First-principles data

r²SCAN gives ordered CdS0.5Se0.5 [No. 123] (at p = 4 GPa) an electronic density of states near the Fermi level (within about 0.2 eV) of 0.022 states/eV per atom.

SevenNet-l3i5 (machine-learned potential) gives Rb2PdF6 [No. 225] ((001) plane strained biaxially by -2%) a strain energy of 1.219 meV atom⁻¹ and a mean in-plane normal stress in the tension-positive convention of -0.538 GPa.

PBEsol predicts that Au2Ag2In [No. 156] (same cell size and shape as Au2Cu2In) has an electronic density of states near the Fermi level (within about 0.2 eV) of 0.247 states/eV per atom.

PET-OMAD-S+D3(BJ) (machine-learned potential) gives AuAlBr4 [No. 65] a ΔHf of -0.76 eV/atom.

PBEsol gives baddeleyite-type HfO2 (remark: doubtful: it includes the strain energy of another functional's geometry) a relative energy (fluorite-type polymorph taken as zero) of -60.17 meV atom⁻¹.

PBE gives Ni2TeO6 [P42/mnm] (on the lattice of Cr2TeO6) a calculated energy band gap of 0.00 eV.

PBEsol predicts that ordered AlAs0.5Sb0.5 [No. 25] has a ΔHf of -0.25 eV/atom.

PBE gives Cd3InScO6 [No. 160] a direction-averaged hole mass mh (harmonic mean) of 1.210 m0.

rSCAN gives an isolated sheet of ordered In0.5Ga0.5Se a calculated energy band gap of 1.91 eV.

LDA gives a sheet of Hf2ZrS2Se4 (+2.25% uniaxial strain in its plane, at right angles to a shortest lattice vector, other dimensions held) (remark: doubtful) a conduction band minimum below the vacuum level of 5.18 eV.

PBE predicts that Cs3LuCl3Br3 [No. 160] has a calculated energy band gap of 4.25 eV.

GFN1-xTB (tight binding) predicts that ordered Ga1.5Al0.5O3 [No. 8] (uniaxial strain ε = +1% along [010]) has a volume of 11.1 Å³/atom.

PBEsol predicts that YSc2GaN4 [No. 139] (same cell size and shape as YSc2InN4) has an average nearest-neighbor distance of 2.266 Å and a ⟨d⟩ from the Ga site to its 6 NNs of 2.280 Å.

PBE+U predicts that an isolated sheet of HfTiAs2Br2 (under an in-plane biaxial strain of +1%) has a calculated min. direct gap of 1.500 eV.

r²SCAN+rVV10 predicts that Ge2SbBiS5 [P3m1] has a ΔHf of -0.31 eV/atom.

r²SCAN+rVV10 predicts that Cr2FeRuN [No. 123] (+2% biaxial strain parallel to (110), zero out-of-plane strain) has an electronic density of states near the Fermi level (within about 0.2 eV) of 1.180 states/eV per atom.

PBEsol gives Co3NiAl4 [No. 146] (remark: doubtful: it includes the strain energy of another functional's geometry) a ΔHf of -0.47 eV/atom.

PBEsol gives LuAgV4O12 [No. 2] ((001) plane strained biaxially by -1%) (remark: doubtful) a direction-averaged hole mass mh (harmonic mean) of 5.536 m0.

PBEsol gives NbCu [R-3m] an electronic density of states near the Fermi level (within about 0.2 eV) of 0.845 states/eV per atom and an average band velocity magnitude at EF of 5.376 10⁵ m/s.

PBE gives Ge2Si3 [R3m] (+1.2% shear strain between [11-20] and [0001]) an average nearest-neighbor distance of 2.400 Å, a shortest Ge nearest-neighbour distance of 2.411 Å and a distance from Ge to its farthest first-shell neighbor of 2.429 Å.

SevenNet-l3i5 (machine-learned potential) gives MnCoB2 [No. 31] an incompressibility of 270 GPa.

LDA predicts that VFe [Pm-3m] (on the lattice of VRu) has a magnetic moment of 0.40 μB per atom. When unstrained VFe (CuZn type, Pm-3m) is measured, the saturation moment per atom is 0.49 μB (0 K, ordered state).

HSE06@PBE gives InGaAlN3 [No. 8] a calculated min. direct gap of 2.417 eV.

PBE predicts that an isolated sheet of SnTe (uniaxially strained in-plane by -1.5%, normal to a shortest lattice vector) has a strain energy of 1.277 meV atom⁻¹ and a uniaxial stress (tension positive) of -0.485 N/m.